First-principles data

Formula	Case	Functional	Remark	Segregation energy from substitutional solution in bulk ruthenium (negative when the solute is bound) [eV]
Si-doped Σ7 (21-30)[0001] symmetric tilt grain boundary of hcp Ru	substituting on the most compressed Ru site, one solute atom per 0.61 nm²	r2SCAN	this method missed its lab check	-1.14